Calculated properties

Task: estimate the MN12-SX result for La1 Ni1 Sb2 (space group P4/nmm).
Answer: density of states within about 0.4 eV of the Fermi energy 0.407 states/eV per atom

Q: What does DFT-HSE06 give for B_N in C1 Ca1 N1 Ni1 (space group P4/nmm) (1 in 8)?
A: The density of states within about 0.4 eV of the Fermi energy is 0.220 states/eV per atom.

Task: estimate the DFT-r2SCAN result for Ti5Pt (space group P2/m).
Answer: elastic Debye temperature θ_D 324.4 K

Task: estimate the DFT-HSE06 result for the (101) face of Al8 Rh1 (space group I4/mmm) (10.7 Å film).
Answer: calculated VBM–CBM gap 0.00 eV

Task: estimate the r2SCAN+SOC result for V_Ga⁰ in Ga2 Mg1 (space group Fd3̄m) (48-atom cell).
Answer: density of states within about 0.4 eV of the Fermi energy 0.393 states/eV per atom

Q: What does DFT-PBEsol give for Bi1 Ti7 (space group I4/mmm) (remark: doubtful: it relaxed to a cell whose proportions differ from the given one's by over 8%)?
A: The density of states within about 0.4 eV of the Fermi energy is 1.354 states/eV per atom.

Q: What does DFT-r2SCAN give for V_Fe⁰ in Fe4 Ni3 Pt1 (space group P4/mmm) (32-atom cell)?
A: The density of states within about 0.4 eV of the Fermi energy is 0.646 states/eV per atom, the spin polarization near the Fermi level is -56.63 %, the cell spin magnetic moment is 54.71 μB and the largest local spin magnetic moment μ_spin is 3.204 μB.

Task: estimate the DFT-r2SCAN result for Mg_Cu⁰ in Cu1 Ir1 Mg4 (space group P4/mmm) (24-atom cell).
Answer: density of states within about 0.4 eV of the Fermi energy 0.263 states/eV per atom